With HSE06 on r²SCAN geometries, we obtain for an O atom (bonded to 2 In and 1 Ga; to 2 In, 1 Ga and 1 Zn without the defect; 3.17 Å from the defect) at an O vacancy holding one H (charge +1; as H on metal; the missing O was bonded to 2 Ga and 1 Zn; nearest metals Zn at 2.0 Å, Ga at 2.5 Å, Ga at 3.3 Å, In at 3.6 Å and In at 3.7 Å) in amorphous InGaZnO4 of low density (4.75 g/cm³) (remark: such values missed their lab check; a learned potential made the glass; includes a lasting rearrangement of the glass) a C_Q (e²qQ/h) of ¹⁷O of 4.53 MHz.